Computed values

[TASK] α-tantalum hemicarbide (P3̄m1, No. 164), +3.38% shear strain between [1-100] and [0001] (remark: doubtful: the k-mesh, or the interpolation on it, may be too coarse): N(E) within ~0.2 eV of E_F = 0.210 states/eV per atom
[PET-MAD-S 1.6 (machine-learned potential)] CsHgTlCl₆ (P312, No. 149), +2% uniaxial strain along [11-20]: strain energy E_s = 0.425 meV per atom, uniaxial normal stress (compression negative) = 0.198 GPa
[GGA-PBEsol] Ba3SeO6 (R-3): elastic stiffness coefficient c33 = 149.3 GPa, elastic stiffness coefficient c44 = 40.73 GPa, Poisson's ratio (Voigt–Reuss–Hill average) = 0.393, longitudinal acoustic velocity (polycrystalline average) = 4.710 km/s, shear sound speed (polycrystalline) = 1.981 km/s, Debye temperature Θ_D from the average sound velocity = 267.2 K
[SOGGA] VTiTaO₆ (P4₂nm, No. 102): net magnetization = 0.22 μ_B/atom
[DFT-LDA] gallium(II) sulfide (Pnnm, No. 58): shear sound speed (polycrystalline) = 2.749 km/s, Debye temperature Θ_D from the average sound velocity = 338.9 K; vs experiment: GaS (hexagonal, P63/mmc): Debye temperature 215 K
[r2SCAN meta-GGA] Ca₄AgSnN₂ (Amm2, No. 38), +2.4% uniaxial strain along [001]: distance from calcium to the furthest atom in its first coordination sphere = 2.510 Å, average strain perpendicular to the loading direction = -0.521 %
[DFT-LDA] InSnP (I4mm, No. 107) (remark: doubtful: it includes the strain energy of another functional's geometry): enthalpy of formation = 0.11 eV per atom
[PET-OMat-S (machine-learned potential)] AlB2-type chromium diboride, +3% biaxial strain in the (0001) plane (remark: without LO-TO splitting): highest optical phonon frequency at Γ = 796 cm^-1
[PBE0@PBE] AlB5N6 (P3m1): theoretical bandgap energy = 5.30 eV
[PET-OMat-S (machine-learned potential)] In2Ga3P5 (Cm) (remark: without LO-TO splitting): highest optical phonon frequency at Γ = 356 cm^-1
[r²SCAN+rVV10] YbPt (Pm3̄m, No. 221), +2.4% biaxial strain in the (111) plane, other dimensions held: N(E) within ~0.2 eV of E_F = 0.245 states/eV per atom, mean Fermi speed = 3.107 10⁵ m/s, strain energy E_s = 15.28 meV per atom, direction-averaged in-plane stress σ_ip (positive for tension) = 4.839 GPa
[r2SCAN meta-GGA] RbGeO (I4/mmm, No. 139), at 1 GPa: cell parameter a = 3.977 Å, cell parameter along the c axis = 19.24 Å, calculated density = 3.800 g/cm^3, mean NN distance = 2.123 Å, shortest Ge–neighbor distance in the first coordination shell = 1.763 Å, distance from germanium to the furthest atom in its first coordination sphere = 1.763 Å
[HSE06 hybrid DFT] AgSeO₃ (P2₁/m, No. 11), on the lattice of AgTeO3: theoretical lowest direct band-gap energy E_dir = 1.727 eV
[DFT-LDA] ScSiSe₃ (P3̄1m, No. 162): Hill shear modulus = 20.26 GPa, VRH-averaged elastic modulus E = 50.41 GPa, elastic stiffness coefficient c11 = 108.0 GPa, elastic stiffness coefficient c12 = 25.68 GPa, elastic stiffness coefficient c13 = 10.62 GPa
[DFT-LDA] SrPdBr₆ (R3̄, No. 148): theoretical lowest direct band-gap energy E_dir = 0.767 eV
[r2SCAN meta-GGA] MnAg₇ (I4/mmm, No. 139) (remark: doubtful: it includes the strain energy of another functional's geometry): enthalpy of formation = 0.04 eV per atom
[r2SCAN meta-GGA] ScAgSe2 (C2/m): enthalpy of formation = -1.27 eV per atom
[HSE06 hybrid DFT] InBN₂ (P3m1, No. 156): theoretical bandgap energy = 1.92 eV
[rVV10] naphthalene (C₁₀H₈) (remark: doubtful): directional harmonic mean hole mass ⟨1/m_h*⟩⁻¹ = 2.530 m₀
[r2SCAN meta-GGA] HfWMn₄ (F4̄3m, No. 216), +4.5% uniaxial strain along [111] (remark: doubtful: the average over energy may be far from the value at the Fermi level itself, and can even change the other way): N(E) within ~0.2 eV of E_F = 1.469 states/eV per atom
[SCAN] CaP₂O₄ (I4/mmm, No. 139): directional harmonic mean hole mass ⟨1/m_h*⟩⁻¹ = 0.582 m₀
[HSE06 hybrid DFT] HgCd₃Zn₄Te₈ (R3m, No. 160): theoretical lowest direct band-gap energy E_dir = 1.369 eV
[GGA-PBEsol] FeCu (P4/mmm): calculated density = 8.790 g/cm^3, cell parameter a = 2.460 Å, mean distance between the copper site and the 12 closest atoms = 2.519 Å
[r2SCAN meta-GGA] Hf2In2C (R-3m): N(E) within ~0.2 eV of E_F = 0.331 states/eV per atom
[r2SCAN meta-GGA] InGaB₂As₄ (P1, No. 1), -0.75% biaxial strain in the (001) plane: strain energy E_s = 1.130 meV per atom, direction-averaged in-plane stress σ_ip (positive for tension) = -1.263 GPa
[r2SCAN meta-GGA] CuAlF₆ (P3̄, No. 147) (remark: doubtful): enthalpy of formation = -2.76 eV per atom
[SevenNet-l3i5 (machine-learned potential)] Cd₅BeS₃Se₃ (P3m1, No. 156): lowest zone-center optical phonon frequency (negative if imaginary) = 20.97 cm^-1
[GGA-PBEsol] Pd4Ni5 (I4/m): net magnetization = 0.53 μ_B/atom
[MS0] C₂Cl₄N₃P (Cmcm, No. 63), at 1 GPa: directional harmonic mean hole mass ⟨1/m_h*⟩⁻¹ = 1.756 m₀
[N12] ZnSn3O4 (P4mm): theoretical bandgap energy = 0.72 eV
[r2SCAN meta-GGA] copper aluminum diselenide (Fdd2, No. 43): theoretical bandgap energy = 1.52 eV; vs experiment: CuAlSe2 (I-42d): band gap 2.67 eV (direct)
[HSE06 hybrid DFT] Ta2WSiC4 (P3m1) (remark: doubtful: it includes the strain energy of another functional's geometry): enthalpy of formation = 0.18 eV per atom